DFT results

compound, space group, case, method, remark, result, expt.
Zr, Fm-3m, -, rVV10, -, calculated band gap 0.00 eV, "Zr (hexagonal, P63/mmc): band gap = 0 eV (a metal, no gap)"
ScAgTeSe, P2/m, -, PET-MAD-S 1.6 (machine-learned potential), without LO-TO splitting, highest zone-center phonon 246 cm⁻¹, -
Pt2Ge3Se5, R-3m, -, DFT (r2SCAN), -, volume 19.9 Å³ per atom, -
WPt2SSe5, P3m1, -, hybrid DFT (HSE06), -, density of states within about 0.2 eV of the Fermi level 0.109 states/eV per atom, -
Mg3La4Sn, R-3m, -, MACE-MPA-0 (machine-learned potential), -, shear modulus (Hill average) 17.82 GPa; Young's modulus (Hill average) 46.50 GPa; elastic constant C11 74.85 GPa; elastic constant C12 27.60 GPa; elastic constant C13 18.09 GPa; elastic constant C33 79.88 GPa, -
Co2PtNiSi2, P-4m2, -, DFT (r2SCAN), -, formation energy -0.37 eV per atom, -
Pt5Au, P4/mmm, -, PET-OMat-S (machine-learned potential), -, bulk modulus 217 GPa, -
Cs2Ag2HfS4, C222, -, hybrid DFT (HSE06), -, electron effective mass 0.36 electron masses, -
FePdS2, P-6m2, "-3% uniaxial strain along [0001], other dimensions held", OFR2, -, magnetic moment 0.20 μB per atom, -
MoSn3S5Se3, Cm, -, SevenNet-0 (machine-learned potential), without LO-TO splitting, highest zone-center phonon 275 cm⁻¹, -
Cs2AlInC4O12, P-1, -, DFT (PBEsol), -, volume 14.0 Å³ per atom, -
Y2Hf3N4, P-3m1, on the lattice of Sc2Hf3N4, DFT (PBEsol), doubtful, density of states within about 0.2 eV of the Fermi level 0.341 states/eV per atom, -
BaLi4Sb2, R-3m, +4.5% shear strain between [0001] and [11-20], PBEsol+D3(BJ), -, energy relative to the unstrained cell 2.630 meV/atom; shear stress 0.896 GPa, -
V2CuGa, Ama2, -, AM05, doubtful: it includes the strain energy of another functional's geometry, formation energy -0.02 eV per atom, -
ScPtAgAl, F-43m, on the lattice of ScPtCuAl, WC, -, density of states within about 0.2 eV of the Fermi level 0.448 states/eV per atom; mean Fermi velocity 5.741 10⁵ m/s, -
Al3AuO6, P-1, at 2 GPa, DFT (PBEsol), -, calculated band gap 1.69 eV, -
C11H7AuIN, P-1, at 8 GPa, revTPSS, -, calculated smallest direct gap 2.049 eV, -
PbHg2SeTe2, P3m1, -, DFT (r2SCAN), doubtful: the gap is so narrow that the bands may be inverted, electron effective mass 0.18 electron masses, -
MgLaAgSn2, I-4m2, -, DFT (PBEsol), -, volume 24.7 Å³ per atom, -
FeIr4, C2/m, -, DFT (PBEsol), -, lattice constant a 8.441 Å; lattice constant b 3.789 Å; lattice constant c 5.966 Å; density 20.27 g/cm³; mean distance to the nearest neighbour 2.653 Å; β of the conventional cell 134.9 °, -
Mo3VS8, Pmm2, -, r²SCAN+rVV10, -, volume 17.8 Å³ per atom, -
Ge7Si, P-4m2, -, DFT (r2SCAN), -, volume 22.4 Å³ per atom, -
PdPtGe, P6_3mc, +2.4% biaxial strain in the (0001) plane, AM05, -, volume 15.6 Å³ per atom, -
RbKCu4Cl4I2, Pm, +3% biaxial strain in the (100) plane, PET-OMat-S (machine-learned potential), -, volume 28.1 Å³ per atom, -
Ge2Bi2S5, -, sheet, revTPSS, -, electron effective mass 0.15 electron masses, -
La3Cu2Zn4, C2/m, +3.6% shear strain between [100] and [010], HISS, -, calculated band gap 0.00 eV, -
Mo4Ru6CoNi, Cm, "+1.5% uniaxial strain along [001], other dimensions held", DFT (PBEsol), -, "density of states within about 0.4 eV of the Fermi level 1.051 states/eV per atom; energy relative to the unstrained cell 4.236 meV/atom; uniaxial stress, positive in tension 6.573 GPa", -
MgSnN2, Cm, -, DFT (PBEsol), -, shear modulus (Hill average) 58.38 GPa; Young's modulus (Hill average) 151.8 GPa; Poisson's ratio (Hill average) 0.300; longitudinal speed of sound in a polycrystal 6.348 km/s; transverse speed of sound in a polycrystal 3.391 km/s, -
wurtzite AlP, P63mc, "-2.25% biaxial strain in the (0001) plane, other dimensions held", GFN1-xTB (tight binding), -, "energy relative to the unstrained cell 12.45 meV/atom; mean in-plane stress, positive in tension -4.360 GPa", -
HfTi2P4, Immm, -, MACE-MPA-0 (machine-learned potential), -, formation energy -0.93 eV per atom, -
RhPd8, I4/mmm, +2.25% biaxial strain in the (001) plane, DFT (r2SCAN), -, strain normal to the (001) plane -3.341 %, -
IrCu6, R-3m, -1% uniaxial strain along [0001], DFT (r2SCAN), -, "density of states within about 0.2 eV of the Fermi level 0.383 states/eV per atom; energy relative to the unstrained cell 1.238 meV/atom; uniaxial stress, positive in tension -3.028 GPa", -